Within r²SCAN, PtLaGe (I4_1md, No. 109) is found to have a heat of formation of -1.2 eV/atom. Al5BN6 (P3m1, No. 156) was studied in SevenNet-0 (machine-learned potential), where its heat of formation equals -1.3 eV/atom.